Computed values

Compound & Case & Method & Remark & Result \\
\hline
acetic acid adsorbed on α-cristobalite SiO2(101) with 4.9 single silanols per nm² & coverage 0.61 per nm², intact & RPBE-D3//r²SCAN+rVV10 & the same calculation in r2SCAN+rVV10 missed its lab check & adsorption energy, negative when adsorption is favourable -0.72 eV \\
CH3I adsorbed on Ni(111) & - & rev-vdW-DF2 & this method missed its lab check & surface binding energy of the adsorbate, E$_b$ (negative if bound) -0.97 eV; ΔE$_{form}$ with CH$_4$, HI and H$_2$ gases as the energy reference -0.31 eV \\
Al(CH$_3$)$_3$ on Al-precovered (14.9 nm⁻²), Al-terminated RuAl(100) & slab area 1.07 × 10⁻¹⁴ cm² per cell & r²SCAN+rVV10//rev-vdW-DF2 & the same calculation in rev-vdW-DF2 missed its lab check on clean surfaces; an adsorbed state may be short-lived; the layer is metastable & surface binding energy of the adsorbate, E$_b$ (negative if bound) -0.63 eV \\
SiH$_2$ adsorbed on hydroxylated m-ZrO$_2$(-111), 4.5 bridging OH nm⁻² & 0.75 intact molecules per nm² & rev-vdW-DF2//r²SCAN+rVV10 & not checked against measurements; a bond of the surface opens & adsorption energy, negative when adsorption is favourable -2.45 eV \\
O2 adsorbed on Ru(0001) precovered with 2.0 tmm per nm² & 1.02 nm² cell, tmm: trimethylenemethane & r²SCAN+rVV10//rev-vdW-DF2 & the same calculation in rev-vdW-DF2 missed its lab check on clean surfaces; an adsorbed state may be short-lived; it may split as it lands & surface binding energy of the adsorbate, E$_b$ (negative if bound) -2.38 eV \\
NF3 adsorbed on bare Si(100), with buckled dimers (p(2×2)) & coverage 0.85 per nm², intact & ωB97M-V//r²SCAN+rVV10 & the same calculation in r2SCAN+rVV10 missed its lab check; at best metastable, as a reacted form is lower in r2SCAN+rVV10 & adsorption energy, negative when adsorption is favourable -0.34 eV \\
NH$_2$ on the bare platinum (111) surface & 0.94 intact molecules per nm² & RPBE & the same calculation in r2SCAN+rVV10 missed its lab check & adsorption energy, negative when adsorption is favourable -2.09 eV \\
HMe-amd adsorbed on Co/Si-terminated CoSi(100) & HMe-amd: N,N'-dimethylacetamidine & optB88-vdW//rev-vdW-DF2 & the same calculation in rev-vdW-DF2 missed its lab check & surface binding energy of the adsorbate, E$_b$ (negative if bound) -1.91 eV; ΔE$_{form}$ with CH$_4$, NH$_3$ and H$_2$ gases as the energy reference 2.58 eV \\
Si$_2$H$_6$/a-HfO$_2$ with 6.7 surface OH groups per nm² & 0.84 intact molecules per nm² & ωB97M-V//r²SCAN+rVV10 & not checked against measurements; one small patch, and a learned potential made the glass & adsorption energy, negative when adsorption is favourable -0.68 eV \\
C$_2$H$_6$ bound to hydroxylated α-Al$_2$O$_3$(0001), areal density of bridging OH 15.3/nm² & 0.73 intact molecules per nm² & RPBE-D3//r²SCAN+rVV10 & not checked against measurements & adsorption energy, negative when adsorption is favourable -0.32 eV \\
RuO$_4$ on the clean rutile TiO$_2$(110) surface & 0.87 intact molecules per nm² & ωB97M-V//r²SCAN+rVV10 & not checked against measurements; depends on the slab's thickness & adsorption energy, negative when adsorption is favourable -0.95 eV \\
SiHF$_3$ adspecies on the Si-terminated (011) surface of IrSi (cell axes b < a < c) & - & RPBE//rev-vdW-DF2 & the same calculation in rev-vdW-DF2 missed its lab check & surface binding energy of the adsorbate, E$_b$ (negative if bound) 0.11 eV; ΔE$_{form}$ with HF, SiH$_4$ and H$_2$ gases as the energy reference -3.41 eV \\
H$_2$S on fluorinated bixbyite Y$_2$O$_3$(111) (9.3 F/nm²) & 0.52 intact molecules per nm² & RPBE-D3//r²SCAN+rVV10 & not checked against measurements; one of several forms of this termination; at best metastable, as a reacted form is lower in r2SCAN+rVV10 & adsorption energy, negative when adsorption is favourable -0.39 eV \\
Rh(CH$_2$CHCH$_2$)$_3$ on Rh(111) with 1.9 preadsorbed CH$_2$CHCH$_2$ per nm² & slab area 1.57 × 10⁻¹⁴ cm² per cell & optB88-vdW//rev-vdW-DF2 & the same calculation in rev-vdW-DF2 missed its lab check on clean surfaces & surface binding energy of the adsorbate, E$_b$ (negative if bound) -1.21 eV \\
hexafluoroacetylacetone (enol) adsorbed on bare C54-TiSi2(001) & 0.64 intact molecules per nm² & r²SCAN+rVV10 & not checked against measurements; the thin slab distorts; the surface is metastable, as it has a lower form & adsorption energy, negative when adsorption is favourable -3.35 eV \\
CoCp2 adsorbed on bare Cu(111) & 1.14 intact molecules per nm² & rev-vdW-DF2 & the same calculation in r2SCAN+rVV10 missed its lab check & adsorption energy, negative when adsorption is favourable -1.06 eV \\
Hf(MeCp)2Me(OMe) adsorbed on 4H-SiC(0001), with one OH on each top Si atom & 0.56 intact molecules per nm² & ωB97M-V//r²SCAN+rVV10 & not checked against measurements; an idealized termination & adsorption energy, negative when adsorption is favourable -0.85 eV \\
MoOBr$_4$(ads) on Mo(110) & - & r²SCAN+rVV10//rev-vdW-DF2 & the same calculation in rev-vdW-DF2 missed its lab check; some starts fell apart, so it may be short-lived & surface binding energy of the adsorbate, E$_b$ (negative if bound) -7.23 eV; formation energy relative to Mo(s), HBr(g), H$_2$O(g) and H$_2$(g) -8.19 eV \\
C2H4 adsorbed on β-Si3N4(0001) with 6.0 F and 6.0 NH per nm² & coverage 0.67 per nm², intact & HSE06-D3//r²SCAN+rVV10 & not checked against measurements & adsorption energy, negative when adsorption is favourable -0.29 eV \\
benzaldehyde adsorbed on bare θ-TaN(0001), ending in Ta & 1.12 intact molecules per nm² & r²SCAN+rVV10 & this method missed its lab check; the surface is metastable, as it has a lower form & adsorption energy, negative when adsorption is favourable -6.20 eV \\
SiHBr$_3$* on the Si-terminated hexagonal MoSi$_2$(10-11) surface & - & RPBE//rev-vdW-DF2 & the same calculation in rev-vdW-DF2 missed its lab check & surface binding energy of the adsorbate, E$_b$ (negative if bound) 0.26 eV; ΔE$_{form}$ with HBr, SiH$_4$ and H$_2$ gases as the energy reference -1.79 eV \\
CH3NH2 adsorbed on Si-terminated Mo3Si(110) & - & r²SCAN+rVV10//rev-vdW-DF2 & the same calculation in rev-vdW-DF2 missed its lab check & surface binding energy of the adsorbate, E$_b$ (negative if bound) -1.37 eV; ΔE$_{form}$ with CH$_4$, NH$_3$ and H$_2$ gases as the energy reference -0.22 eV \\
adsorbed N$_2$O on the O-terminated TiN(111) surface, where O fully occupies the next N layer and every third O carries one H & 1.08 intact molecules per nm² & vdW-DF2 & not checked against measurements; an idealized termination; at best metastable, as a reacted form is lower in r2SCAN+rVV10 & adsorption energy, negative when adsorption is favourable -0.36 eV \\
SiCl$_4$ on dimer-reconstructed diamond(100) (2×1) with a single H on each dimer atom & 0.99 intact molecules per nm² & ωB97M-V//r²SCAN+rVV10 & not checked against measurements & adsorption energy, negative when adsorption is favourable -0.42 eV \\
AlMe2Cl adsorbed on AlN(0001), with NH2 on three in four of the top Al atoms and NH3 on the rest & 1.00 intact molecules per nm² & RPA+rSE@PBEsol//r²SCAN+rVV10 & not checked against measurements; the slab has an unscreened polarization field; counts from the monomer, though the vapour can be largely dimers & adsorption energy, negative when adsorption is favourable -1.31 eV \\
HCOOH adsorbed on bare Ta(110) & coverage 0.81 per nm², intact & r²SCAN+rVV10 & this method missed its lab check & adsorption energy, negative when adsorption is favourable -2.71 eV \\